Calculated properties

| formula | functional | largest site-resolved magnetic moment [μ_B] | saturation magnetization [T] | energy change from FM to the most stable non-FM ordering [meV per magnetic atom] | experiment |
|---|---|---|---|---|---|
| wolframite-type MnWO4 | r2SCAN+U+rVV10 | 4.16 | 0.00 | -6 | ordered moment = 4.42 μB (for Mn) |